First-principles data

Formula  Space group  Functional  net magnetization [Bohr magnetons per atom]
triclinic RbPuGe₂Cl₈  P1̄, triclinic  r²SCAN+U  0.42
6H perovskite NaBa₃Os₂O₉  -  DFT-r2SCAN  0.20
Sr5Pd2Sn  I4/mcm  DFT-r2SCAN  0.04
tetragonal HfTiZnIn intermetallic  P4mm, tetragonal  DFT-r2SCAN  0.32
orthorhombic rubidium vanadium chloride Rb₂VCl₆  Immm, orthorhombic  r²SCAN+U+rVV10  0.11
monoclinic thallium cerium tungsten oxide TlCeW₂O₈  C2/c, monoclinic  r²SCAN+U  0.00
tetragonal barium iron boride BaFe₄B₄  P4₂/n, tetragonal  DFT-r2SCAN  0.00
orthorhombic sodium cerium manganese sulfide Na₂CeMnS₄  Imma, orthorhombic  DFT-r2SCAN  0.00
Eu(SO4)(OH)  P21/c  DFT-r2SCAN  0.75
EuAcCl4  C2/c  r²SCAN+rVV10  1.18
Ti6In2H  Fm-3m  DFT-r2SCAN  0.00
Li3Pu3TaS8  R-3m  DFT-r2SCAN  1.07
orthorhombic rubidium manganese sulfide Rb₂MnS₂  Ibam, orthorhombic  r²SCAN+rVV10  0.00
hexagonal zirconium iron germanide Zr₂Fe₃Ge  P6₃/mmc, hexagonal  DFT-r2SCAN  0.76
orthorhombic ZnNiMoO(PO₄)₂  Pnma, orthorhombic  r²SCAN+U  0.00
Co2NiRh5  I4/mmm  DFT-r2SCAN  1.06
monoclinic C₄H₆BCrF₅N₂  C2/c, monoclinic  r²SCAN+rVV10  0.00
monoclinic strontium manganese molybdenum oxide Sr₂MnMoO₆  C2/c, monoclinic  r²SCAN+U  0.00
UP2O7  P1  r²SCAN+U  0.20
GdY3S6  P21/m  DFT-r2SCAN  0.70
trigonal SrRhAsO₆  P312, trigonal  DFT-r2SCAN  0.00
triclinic KOsONBr₅  P1̄, triclinic  r²SCAN+rVV10  0.00
rhombohedral Co₂Ti₃W(PO₄)₆  R3, rhombohedral  r²SCAN+U  0.06
tetragonal Fe₂AuAl intermetallic  P4mm, tetragonal  DFT-r2SCAN  1.31